We ran BEEF-vdW on rhombohedral Nb2ZrC2 (R-3m) and found that its volume is 13.7 Å³/atom.

We ran r2SCAN on HfTiWSn (P4mm) and found that its resistivity from phonons at 300 K (in the basal plane) is 38.02 μΩ cm, its resistivity from phonons at 300 K (along c) is 31.47 μΩ cm, its electron-phonon coupling constant λ is 0.429 and its electrons' mean free path at 300 K is 6.208 nm.

We ran PBEsol on rhombohedral PbSrNa2I6 (R3) and found that its computed band gap is 3.32 eV.

We ran HSE06 on monoclinic Cu2Te2Se (C2/m) (on the lattice of Ag2Te2Se) (remark: without LO-TO splitting) and found that its top optical phonon is 155 cm-1.